Calculated properties

Crystal	Symmetry	Functional	ΔHf [eV per atom]
orthorhombic ZrSnTe4	Cmmm	PET-OMat-S (machine-learned potential)	-0.34